Simulation summary

Calculations on LaGe2 in R-3m, No. 166 with HSEsol yield a density of states within about 0.2 eV of the Fermi level of 0.486 states/eV per atom and a mean Fermi velocity of 5.548 10⁵ m/s. Calculations on TiNbGe2Si2 in C2, No. 5 with MS-B86bl yield a density of states within about 0.2 eV of the Fermi level of 0.287 states/eV per atom. Calculations on LaPdGeO in P4/nmm, No. 129 with optPBE-vdW yield a density of states within about 0.2 eV of the Fermi level of 0.324 states/eV per atom. With LAK, we obtain for Mg2Sc6N in Fm-3m, No. 225 a density of states within about 0.2 eV of the Fermi level of 0.740 states/eV per atom. With AM05, we obtain for HfZrTa2N4 in Pmm2, No. 25 a density of states within about 0.2 eV of the Fermi level of 0.299 states/eV per atom. With DFT (LDA), we obtain for ZrTe4 in P4/mcc (on the lattice of TiTe4) a density of states within about 0.2 eV of the Fermi level of 0.280 states/eV per atom. With WC, we obtain for Ir2Cu in I4/mmm, No. 139 a density of states within about 0.2 eV of the Fermi level of 0.978 states/eV per atom and a mean Fermi velocity of 3.720 10⁵ m/s. With LDA+SOC, we obtain for AuSn2 in R-3m, No. 166 a density of states within about 0.2 eV of the Fermi level of 0.384 states/eV per atom and a mean Fermi velocity of 9.808 10⁵ m/s. Calculations on B2NSb in R3m, No. 160 with DFT-PBEsol yield a density of states within about 0.2 eV of the Fermi level of 0.159 states/eV per atom. Calculations on InTe-II (+2.4% isotropic strain within the (111) plane) with DFT (LDA) yield a density of states within about 0.2 eV of the Fermi level of 0.452 states/eV per atom, a mean Fermi velocity of 10.14 10⁵ m/s and a mean in-plane stress, positive in tension of 1.505 GPa. With DFT-r2SCAN, we obtain for Zn4SnTe5 in I4/mmm, No. 139 a density of states within about 0.2 eV of the Fermi level of 0.249 states/eV per atom. With DFT-PBEsol, we obtain for WNb6Pd in I4/mmm a density of states within about 0.2 eV of the Fermi level of 0.762 states/eV per atom, a shear modulus (Hill average) of 67.29 GPa, a Young's modulus (Hill average) of 182.1 GPa, an elastic constant C11 of 308.5 GPa, an elastic constant C12 of 163.1 GPa and an elastic constant C13 of 153.1 GPa. With vdW-DF-C09, we obtain for MoTaSe4 in P-6m2, No. 187 a density of states within about 0.2 eV of the Fermi level of 0.450 states/eV per atom. Calculations on ZrAuCuSn in F-43m with DFT-HSE06 yield a density of states within about 0.2 eV of the Fermi level of 0.331 states/eV per atom. With AM05, we obtain for CuYGe in P6_3mc, No. 186 a density of states within about 0.2 eV of the Fermi level of 0.204 states/eV per atom. With TM, we obtain for BaPtIn3 in I4mm, No. 107 a density of states within about 0.2 eV of the Fermi level of 0.503 states/eV per atom.